Calculated properties

Q: What does scalar-relativistic CCSD(T) give for the isolated neutral Si–Mo diatomic system (lowest electronic state found, head-on collision, by centre-of-mass energy) (remark: not checked against measurements)?
A: The classical turning point at 3000 eV is 0.3489 Å.

Task: estimate the r2SCAN+rVV10 result for a free-standing h-BN monolayer with one N vacancy and one Ar atom on its surface (the relaxed defect's two sides differ, and one is called the upper).
Answer: zero-point energy shift of the penetration transition state relative to the free-gas limit 0.038 eV